First-principles data

[RPBE] substitutional Si on Ru sites at the RuAl(110)/TaN(0001) interface (WC-type TaN, Ta-terminated), areal solute density 1/1.51 nm⁻², commensurate 6:10 surface cells, θ = 24.7°, ε(TaN) = 1.6%, -0.5% (remark: the same calculation in r2SCAN missed its lab check; an idealized interface, with no sites tried inside the TaN; a lower, rearranged form isn't counted; the conductor would break within itself first): Rice-Wang embrittlement energy per solute atom, signed negative for embrittlers and positive for cohesion enhancers, solute ending up on the RuAl fracture surface = -1.18 eV
[ωB97X-D3(BJ)] reactant complex for gas-phase abstraction from Ga(C2H5)3 by OH to give Ga(C2H4)(C2H5)2 and H2O, in the doublet electronic state: entropy change from the isolated reactants at 298 K and 1 bar = -123.3 J/(mol K), bond length d_Ga–O of the additional bond between the two reacting species = 1.82 Å, Ga-O MBO (additional reactant–reactant bond) = 1.07, Hirshfeld partial charge summed over the first reactant's atoms = 0.29 e, total spin population on the atoms of the first reactant = 0.97
[r²SCAN+SOC] Hf3Al3C5 (#194), crystal structure from r2SCAN: product of bulk resistivity and electron mean free path for current along a, with constant mean free path = 22.2 ×10⁻¹⁶ Ω m², ρλ along the c axis at constant λ = 1670 ×10⁻¹⁶ Ω m², ρ·λ (constant-MFP model, with ρ taken as 3/Tr σ) = 33.0 ×10⁻¹⁶ Ω m²
[r²SCAN-D4//ωB97X-D3(BJ)] gas-phase electron-impact dissociative ionization AlCl(NH3) + e⁻ → Cl⁺ + Al(NH3) + 2e⁻ (remark: not checked against measurements; a structure keeps a stray imaginary mode): thermodynamic threshold (T = 0 K) = 18.12 eV
[r2SCAN meta-GGA] 4H-SiC (#186), Co_i, total spin moment of 2 μB in the +1 charge state and 1 μB in the 0 charge state, with a metastable structure in the 0 charge state (remark: one charge is never the lowest (negative U); one vibration describes it poorly; such barriers missed their lab check, and real ones can be far lower): ΔEb for hole capture, q = 0 (classical, from potential energy curves along the configuration coordinate) = 0.99 eV
[RPBE//rev-vdW-DF2] dissociation of adsorbed CH3NHCH into adsorbed CH3NHC and H on Cu(111) (remark: not checked against measurements): reaction energy with each species adsorbed separately = 0.20 eV
[harmonic transition-state theory on optB88-vdW//rev-vdW-DF2] surface reaction MoHO2Cl* + H* ⟶ MoO2Cl* + H2* on the Mo(110) slab (remark: the same calculation in rev-vdW-DF2 missed its lab check on barriers): lg(kf/s⁻¹) at 200 °C, site-normalised, unit coverages = 0.3, lg(kf/s⁻¹) at 300 °C, site-normalised, unit coverages = 2.6, lg(kf/s⁻¹) at 400 °C, site-normalised, unit coverages = 4.3, log10(k_rev/s⁻¹) at 300 °C, per site at unit coverages = 8.9
[scalar-relativistic r²SCAN] pair of neutral Ar and Hg atoms in vacuum, lowest state identified, atoms colliding head-on, vs. initial relative kinetic energy (remark: not checked against measurements): internuclear separation at closest approach for E = 1 eV = 2.466 Å, internuclear separation at closest approach for E = 3 eV = 2.122 Å, internuclear separation at closest approach for E = 10 eV = 1.750 Å, internuclear separation at closest approach for E = 30 eV = 1.437 Å, internuclear separation at closest approach for E = 100 eV = 1.119 Å, internuclear separation at closest approach for E = 300 eV = 0.864 Å
[r²SCAN ΔSCF on r²SCAN+rVV10 geometries] bare Rh(111) slab, O atom (in C2CoNO3; bonded to C; one of 2 alike) of reacted Co(CO)3(NO) (split into C2CoNO3 (on Rh) and CO (on Rh)), areal coverage of 1.01 per square nanometer (remark: not checked against measurements; other products may be lower): ΔBE(O 1s) vs. O bonded to C in Co(CO)3(NO)(g) (adsorbate-free surface work function Φ added) = -3.83 eV, O 1s BE shift, initial-state part (adsorbate-free surface WF added, reference: O bonded to C in gas-phase Co(CO)3(NO)) = -0.87 eV, core-hole screening part of the O 1s CLS relative to O bonded to C in an isolated Co(CO)3(NO) molecule, with the pre-adsorption surface work function added to the binding energy = -2.96 eV
[r²SCAN-D4//ωB97X-D3(BJ)] gas-phase dissociative electron attachment e⁻ + NiCl2(cod) → NiCl(cod) + Cl⁻, cod: 1,5-cyclooctadiene (remark: not checked against measurements): thermodynamic threshold (T = 0 K) = -0.91 eV
[r2SCAN meta-GGA] Ru (P63/mmc), cleavage through a sheet of Li on Ru sites in the (0001) plane, 3.95 Li per nm² or 1 per 4 primitive cells of the plane, neutral cell, cut between atomic planes 2.13 Å apart, with Li on the relaxed surface after cleaving: Bader charge on Li = 0.86 e, d_min(Li-Ru) = 2.755 Å, Li height above the topmost host atom = 0.53 Å
[harmonic transition-state theory on rev-vdW-DF2] splitting of chemisorbed OSiO into adsorbed SiO and an oxygen adatom on Si-terminated C54-type TiSi2(111) (remark: this method missed its lab check on barriers; the surface itself rearranges): log10 of the rate constant of the forward reaction in s⁻¹ at 200 °C = 7.4, log10 of the rate constant of the forward reaction in s⁻¹ at 300 °C = 8.4, log10 of the rate constant of the forward reaction in s⁻¹ at 400 °C = 9.1
[DFT-LDA] polar orthorhombic (Pca21) Hf0.5Zr0.5O2, (011) film at -3% biaxial strain, one quasi-random Hf16Zr16O64 cell (remark: not checked against measurements): direction-averaged clamped-strain static permittivity = 22.3, low-frequency dielectric constant along the growth direction at constant strain = 23.7, orientationally averaged ε∞ = 5.35, clamped static relative permittivity along a (long axis) = 18.6, b-axis static k value at fixed strain = 24.4, static relative permittivity εr along the polar c-axis at constant strain = 24.0
[ωB97X-D3(BJ)] reactant complex of the gas-phase reaction Hf(N(CH3)2)3Cp + cyclo[OSiH2OSiH2] → Hf(OSiH2OSiH2N(CH3)2)(N(CH3)2)2Cp, singlet; second reactant: a molecular model of a siloxane ring of two Si; surface modeled: silica: Si-N internuclear distance for the bond formed in going from reactants to products = 1.83 Å, Mayer bond index of the Si-N bond that the reaction creates = 0.79
[scalar-relativistic PBE0] pair of neutral Ga and Sr atoms in vacuum, classical trajectories on the repulsive branch of the lowest potential curve found, at the stated c.m. energy (remark: not checked against measurements): momentum-transport cross section for collisions at 100 eV = 4.32 Å², momentum-transport cross section for collisions at 300 eV = 2.58 Å², momentum-transport cross section for collisions at 1000 eV = 1.41 Å², momentum-transport cross section for collisions at 3000 eV = 0.743 Å²
[a collision-limit estimate on PBE0-D3(BJ)] gas-phase reaction Si(NHtBu)4 → Si(NHtBu)3 + NHtBu (remark: not checked against measurements): log₁₀ of the upper-bound high-pressure-limit rate coefficient in s⁻¹ at 200 °C = -24.0, log₁₀ of the upper-bound high-pressure-limit rate coefficient in s⁻¹ at 300 °C = -16.1, log₁₀ of the upper-bound high-pressure-limit rate coefficient in s⁻¹ at 400 °C = -10.6
[DFT (PBEsol)] fcc Al(111) / L12 Al3Sc(111) junction, lowest layer listed first, 4 and 1 surface cells matched, strain within 1.2%, close-packed rows parallel (remark: the same calculation in r2SCAN missed its lab check; an idealized interface): work of adhesion between lower Al and upper Al3Sc = 2.18 J/m²
[DFT (PBEsol)] polar Pca2₁ phase of HfO2 with 3.12 cat.% Mg and compensating vacancies on 1.56% of O sites, (111) film, biaxial strain ε = +3%, one Hf31MgO63 quasirandom cell, lowest-lying unconstrained +P to −P path found, 32 f.u. (remark: not checked against measurements): polarisation switching barrier = 16.3 meV per formula unit
[r2SCAN meta-GGA] amorphous In-Zn mixed oxide with a molar In-to-Zn ratio of 1:3, Zn atom (with a share of the trapped electrons; neighbours O at 1.99, 2.04 and 2.05 Å; nearest metal Zn at 2.37 Å; 2.03 Å from the defect) at interstitial H (charge -1; as a hydroxyl; nearest metals Zn at 2.0 Å, Zn at 2.2 Å, Zn at 2.6 Å, In at 2.6 Å and Zn at 2.7 Å) (remark: not checked against measurements; a learned potential made the glass; it may ionize in a larger cell; metals trap two of the electrons, and in HSE06 such forms are almost never as stable as charge +1; without the cell's charged background, about 0.2 eV higher per unit of positive charge; with the core hole its sign may differ): initial-state Zn 1s binding energy relative to the average for zinc in the defect-free film = 0.61 eV, initial-state zinc 1s core-electron binding energy minus that of the same atom without the defect = 0.27 eV
[transition-state theory on optB88-vdW//r²SCAN+rVV10] W(110) (clean surface), (cyclopentadienyl)tris(dimethylamido)hafnium adsorbed on a full inhibitor layer of butylphosphonic acid (bound by BuPO3H2 → PC4H10O3* + ½ H2; 5.4 per nm²), 1.48 nm² periodic slab model (remark: not checked against measurements; with estimated vibrations): log10[k_des,mol (s⁻¹)] at 150 °C = 9.6, log10[k_des,mol (s⁻¹)] at 250 °C = 11.5, log10[k_des,mol (s⁻¹)] at 350 °C = 12.7
[RPBE] Ti-terminated rock-salt TiN(111) barrier layer of 7 atomic planes between fcc Cu(111) leads, films in order from the bottom, supercell of 13/9/13 surface cells, strained ≤ 1% to match, close-packed rows of each film at 14° then 14° to those of the film below, no misorientation between the two leads (remark: the same calculation in r2SCAN missed its lab check; an idealized interface): work of adhesion between the TiN and the upper Cu = 3.01 J/m²
[scalar-relativistic r²SCAN] pair of neutral N and Os atoms in vacuum, lowest-energy state found, ratio of the interatomic potential to the unscreened nuclear repulsion (remark: not checked against measurements; lacks spin-orbit coupling, which matters here): screening function at r = 0.8 Å = 0.0139, screening function at r = 0.9 Å = 0.00853, screening function at r = 1 Å = 0.00502, screening function at r = 1.1 Å = 0.00267, screening function at r = 1.2 Å = 0.00109, screening function at r = 1.3 Å = 1.67e-05
[ωB97M-V//ωB97X-D3(BJ)] gas-phase DEA reaction SiHFBrI + e⁻ → SiHBrI + F⁻ (remark: not checked against measurements): thermodynamic threshold (T = 0 K) = 3.10 eV
[r²SCAN+rVV10] Si(111), with one F on each top Si atom, etch step (*Si)SiF3 + F2(g) → *SiF + SiF4(g) (F2 breaking the last Si-Si back bond; once the site has reacted with 2 F2), 1.15 nm² cell (remark: an adsorbed atom starts beneath the surface): ZPE correction to the adsorption energy before reaction = 0.02 eV
[ωB97M-V//r²SCAN+rVV10] methylated amorphous SiO2 with 2.8 × 10¹⁴ Si-CH3/cm² and 1.4 × 10¹⁴ OH/cm² (SiOCH model), reaction RuCpEt(CO)2 → Ru(C5H5)Et(CO)* + CO (RuCpEt(CO)2 = dicarbonyl(cyclopentadienyl)(ethyl)ruthenium) at a full inhibitor layer of bis(dimethylamino)dimethylsilane (bound by SiMe2(NMe2)2 + H* → SiC4H12N* + C2H7N; 0.7 per nm²), 1.45 nm² periodic slab model (remark: not checked against measurements; from a constrained structure, not a true saddle; one patch of a glass that a learned potential made; the slab may have a lower form): transition-state energy referenced to the reactants at infinite separation = 1.86 eV, Ea from the adsorbed state = 2.61 eV, shift of the transition-state energy by the inhibitor, inhibited less uninhibited surface, each at its best site = 0.47 eV
[CCSD(T)//ωB97X-D3(BJ)] gas-phase DEA channel NCl2Br + e⁻ → NCl2⁻ (as loosely bound fragments) + Br (remark: not checked against measurements): thermodynamic threshold (T = 0 K) = -1.07 eV
[rev-vdW-DF2 on r²SCAN+rVV10 geometries] one Au atom on free-standing monolayer 1H-MoSe2 with one Se vacancy in the upper face (remark: not checked against measurements): through-layer migration barrier for an atom landing on the upper face, relative to its landing site = 5.13 eV, Eb(bottom→top) through the sheet, referenced to the landing site = 3.02 eV
[r2SCAN meta-GGA] NiAl (#221), suspended 0.91 nm diameter [100]-oriented nanowire, wire stoichiometry Al8Ni8, 16 atoms in the 1D unit cell (remark: magnetic here, unlike the bulk, perhaps spuriously; functionals differ widely on its moments): max. site magnetic moment = 0.47 μB, lowest signed atom-resolved magnetic moment (positive along the largest moment) = -0.47 μB, signed sum of atomic magnetic moments in the 16-atom cell = 0.00 μB
[r2SCAN meta-GGA] amorphous InGaZnO4 (cooled at 3 K/ps), Ga atom (neighbours O at 1.84, 1.85, 1.89 and 2.03 Å; nearest metal Ga at 2.73 Å; 1.61 Å from the defect) at an O vacancy (charge +1; the missing O was bonded to 1 In, 1 Ga and 1 Zn; nearest metals Ga at 1.6 Å, Zn at 1.8 Å, In at 2.0 Å, Zn at 3.4 Å and In at 3.4 Å) (remark: a learned potential made the glass; this form is never the stable one in HSE06): Ns↑ − Ns↓ in the atom's PAW sphere = 0.031 electrons, p-electron spin moment of the atom within its PAW sphere = 0.029 electrons, local d spin magnetization in the PAW sphere = 0.008 electrons
[r2SCAN meta-GGA] ZnTe (F-43m), antiphase boundary on (110), after sliding sideways from the ideal structure, under 2% tensile biaxial strain in the plane, repeated every 30 Å (remark: not checked against measurements): calculated band-gap shrinkage = 0.784 eV, valence band edge shift with respect to the perfect crystal = 0.490 eV, CBM shift relative to the perfect crystal = -0.294 eV
[r²SCAN+rVV10] a single Mo adatom on bare TiN(111), ending in Ti, unreacted with the surface (remark: this method missed its lab check; the program warned about an electronic state; the slab's magnetism may be an artefact): adsorption energy relative to the isolated gas-phase atom (positive = exothermic) = 3.98 eV
[r²SCAN+SOC] YCuAl (#189), crystal structure from r2SCAN: product of bulk resistivity and electron mean free path for current along a, with constant mean free path = 16.8 ×10⁻¹⁶ Ω m², ρλ along the c axis at constant λ = 11.6 ×10⁻¹⁶ Ω m², ρ·λ (constant-MFP model, with ρ taken as 3/Tr σ) = 14.6 ×10⁻¹⁶ Ω m²